Ti2N [P42/mnm, #136], Mo_Ti center, rich limits from the elemental reference phases or the onset of spontaneous vacancy formation, neglecting secondary compound phases by RPBE on r2SCAN geometries (remark: not checked against measurements) → defect formation energy of dissolved Mo, Ti-rich chemical potentials, bulk Mo reference 1.24 eV, defect formation energy of dissolved Mo, N-rich chemical potentials, bulk Mo reference -0.54 eV
Cu(111) (clean surface), RuO4 adsorbed on a full inhibitor layer of iodoethane (bound by EtI → C2H5* + I*; 2.7 per nm²), in-plane cell area 1.48 nm² by optB88-vdW//r2SCAN+rVV10 (remark: not checked against measurements) → molecular adsorption energy (negative if bound) -2.40 eV
sapphire (Al2O3), C_Al–H_i complex, charge 0, atom: Al with 6 O at 1.77 to 2.23 Å, 2.7 Å from the defect by r2SCAN ΔSCF (remark: such values missed their lab check, which had only other elements) → E_B(Al 2p) − E_B(Al 2p, perfect crystal) 0.00 eV, Al 2p initial-state CLS vs. defect-free bulk -0.01 eV, final-state term of the Al 2p CLS (referenced to the defect-free bulk) 0.01 eV
clean (100) surface of TiN, reaction [C4H9S]* + MoF6 → F* + [C4H9S]MoF5* at a full inhibitor layer of butanethiol (bound by BuSH → C4H9S* + ½ H2; 5.6 per nm²), surface cell area 1.78 nm², p = 10 Pa by transition-state theory on optB88-vdW//r2SCAN+rVV10 (remark: not checked against measurements; from a constrained structure, not a true saddle; its electronic state is in doubt; the adsorbed precursor is ionized, so this holds only at about one per cell; the reference layer relaxed to a lower form; the top may be a constrained point on the way into the layer; with estimated vibrations) → Arrhenius parameter E_a for the rate constant from the adsorbed state at 400 °C 1.89 eV, log10(k/s⁻¹) from the adsorbed state at 400 °C -2.0
AlEt3 adsorbed on a free monolayer of MoS2, coverage 0.72 per nm², intact by r2SCAN+rVV10 → surface preparation energy (distortion to the adsorption geometry) 0.01 eV, adsorbate contribution to the deformation energy 0.07 eV, E_int between the deformed adsorbate and surface -0.83 eV, change in nonlocal dispersion energy on adsorption -0.52 eV
aqueous oxidation of the Ge-Si bond of GeH-Si at a corner of a ten-atom cage cut from silicon and capped with H, as on a (111) face, with Si elsewhere (a cluster model of SiGe) by peracetic acid, explicit solvation by 3 extra waters, 1 molar etchant, oxidation in more than one elementary step by ωB97M-V/SMD//B3LYP-D4 (remark: this method missed its lab check) → E_elec(RC) rel. to isolated reactants -33.1 kJ mol⁻¹, ΔE_elec of TS1 (Si–O formation, 2 H transfers) vs. separated reactants 39.2 kJ mol⁻¹, electronic energy of the intermediate relative to the separated reactants (with the bond whole) 32.7 kJ/mol, electronic energy of the second transition state relative to the separated reactants (Ge-O forms, Ge-Si breaks, O-O breaks and 2 H transfers) 63.4 kJ/mol, electronic energy change from the isolated reactants to the product complex -442.8 kJ mol⁻¹
amorphous gallium zinc oxide (1:1 Ga:Zn) with one O replaced by N, on a threefold-coordinated O site with Ga neighbors at 1.88, 1.88 and 1.97 Å in the pristine host by r2SCAN (remark: a learned potential made the glass; not checked against measurements, and a related check on crystals missed; one site in one model) → charge-state transition level (-/+) referenced to the VBM 0.60 eV
amorphous InGaZnO4 of low density (5.53 g/cm³), Zn atom (bonded to 4 O; 2.57 Å from the defect) at interstitial H (charge -1; as a hydroxyl; nearest metals Zn at 2.4 Å, Zn at 2.5 Å, Zn at 2.6 Å, In at 3.3 Å and Ga at 3.4 Å) by r2SCAN (remark: such values missed their lab check; a learned potential made the glass; it may ionize in a larger cell; metals trap two of the electrons, and in HSE06 such forms are almost never as stable as charge +1; includes a lasting rearrangement of the glass) → ⁶⁷Zn NQCC (C_Q) -23.0 MHz, quadrupole asymmetry parameter η 0.36